First-principles data

Bi₂Sr₂O₇ (space group Imma), biaxial ε∥ = -0.5%, (010) plane / r2SCAN+D4 / ΔE vs. the undeformed cell: 0.472 meV per atom / average of the two in-plane principal stresses (tension taken as positive): -1.012 GPa
Ag₂Rb₂SeTe (space group P6̄m2), -3% biaxial strain in (101̄0), no Poisson relaxation / LDA / ΔE vs. the undeformed cell: 13.37 meV per atom / average of the two in-plane principal stresses (tension taken as positive): -2.632 GPa
Hg3SSe2 (space group P3m1), -1.6% uniaxial strain along [11-20] / PBE0 / ΔE vs. the undeformed cell: 1.395 meV per atom / axial stress under uniaxial loading (tensile positive): -0.921 GPa
Al₂Sr₃As₃P (space group C2), uniaxial [100] strain of -1.2% / PET-OMat-S (machine-learned potential) / ΔE vs. the undeformed cell: 0.869 meV per atom / axial stress under uniaxial loading (tensile positive): -0.863 GPa
BiTeF (space group P3m1), uniaxial [112̄0] strain of -0.8% / SevenNet-0+D3(BJ) (machine-learned potential) (remark: doubtful: it relaxed to a cell whose proportions differ from the given one's by over 8%) / ΔE vs. the undeformed cell: 0.142 meV per atom / axial stress under uniaxial loading (tensile positive): -0.229 GPa
GaO (space group Immm), +4.5% biaxial strain in the (001) plane / r2SCAN / ΔE vs. the undeformed cell: 41.78 meV per atom / average of the two in-plane principal stresses (tension taken as positive): 10.39 GPa
ZrCu₄S₄ (space group I4̄2m), biaxial ε∥ = +1.6%, (110) plane / r2SCAN / ΔE vs. the undeformed cell: 4.057 meV per atom / average of the two in-plane principal stresses (tension taken as positive): 2.154 GPa
alpha-GeTe, uniaxial [11̄00] strain of -1% / PBEsol / ΔE vs. the undeformed cell: 0.642 meV per atom / axial stress under uniaxial loading (tensile positive): -0.784 GPa
ilmenite SnCdO₃, uniaxial [112̄0] strain of +1.5% / r2SCAN / ΔE vs. the undeformed cell: 1.634 meV per atom / axial stress under uniaxial loading (tensile positive): 2.717 GPa
SnAuCu (space group I4/mmm), uniaxial [110] strain of +4.5% / MACE-MPA-0 (machine-learned potential) / ΔE vs. the undeformed cell: 5.610 meV per atom / axial stress under uniaxial loading (tensile positive): 1.961 GPa
epsilon-CoSi, +3% [111] uniaxial strain, lateral dimensions fixed / HISS / ΔE vs. the undeformed cell: 11.34 meV per atom / axial stress under uniaxial loading (tensile positive): 11.86 GPa
monoclinic HfO2 (space group P21/c), +3% uniaxial strain along [001] / PBEsol / ΔE vs. the undeformed cell: 6.806 meV per atom / axial stress under uniaxial loading (tensile positive): 7.093 GPa
Mg₃RbCsSiAs₄ (space group P2), shear strain of +3% between the [010] and [100] directions / PET-OMAD-S (machine-learned potential) / ΔE vs. the undeformed cell: 1.881 meV per atom / shear component of the stress tensor: 0.721 GPa
MgBa₃O (space group Pm3̄m), biaxial ε∥ = +1%, (001) plane / SevenNet-0 (machine-learned potential) / ΔE vs. the undeformed cell: 0.920 meV per atom / average of the two in-plane principal stresses (tension taken as positive): 0.404 GPa
Pd₅CuTi₂ (space group I4/mmm), biaxial ε∥ = -3.6%, (001) plane / EAM (force field) / ΔE vs. the undeformed cell: 16.08 meV per atom / average of the two in-plane principal stresses (tension taken as positive): -5.258 GPa
GaInSSe (space group P3m1), biaxial ε∥ = -0.75%, (0001) plane / r2SCAN+D3(BJ) / ΔE vs. the undeformed cell: 1.003 meV per atom / average of the two in-plane principal stresses (tension taken as positive): -0.802 GPa
HgZn4Te5 (space group I-4m2), +3.6% shear strain between [100] and [001] / LDA / ΔE vs. the undeformed cell: 3.584 meV per atom / shear component of the stress tensor: 1.119 GPa
Y2BiO2 (space group I4/mmm), +2.4% biaxial strain in the (100) plane, other dimensions held / PBEsol (remark: doubtful) / ΔE vs. the undeformed cell: 10.38 meV per atom
wurtzite InAs (space group P63mc), +0.8% uniaxial strain along [0001] / r2SCAN / ΔE vs. the undeformed cell: 0.576 meV per atom / axial stress under uniaxial loading (tensile positive): 0.809 GPa
SnPb₅Te₆ (space group C2/m), biaxial ε∥ = +0.75%, (100) plane / N12 / ΔE vs. the undeformed cell: 0.620 meV per atom / average of the two in-plane principal stresses (tension taken as positive): 0.436 GPa
Ruddlesden-Popper Sr2TiO4 (space group I4/mmm), +1.2% shear strain between [110] and [001] / r2SCAN+D3(BJ)-ATM / ΔE vs. the undeformed cell: 0.443 meV per atom / shear component of the stress tensor: 0.878 GPa
Pd₂Ta₃ (space group I4/mmm), biaxial ε∥ = +1%, (001) plane / r2SCAN+SOC (remark: doubtful) / ΔE vs. the undeformed cell: 2.666 meV per atom
wurtzite BeO (space group P6₃mc), biaxial ε∥ = +1.5%, (112̄0) plane / PET-MAD-S 1.6+D3(BJ) (machine-learned potential) / ΔE vs. the undeformed cell: 4.695 meV per atom / average of the two in-plane principal stresses (tension taken as positive): 7.369 GPa
Lu₃LaN₂Se₂F₂ (space group Cm), +1% biaxial strain in (010), no Poisson relaxation / PET-MAD-S 1.6 (machine-learned potential) / ΔE vs. the undeformed cell: 1.888 meV per atom / average of the two in-plane principal stresses (tension taken as positive): 1.566 GPa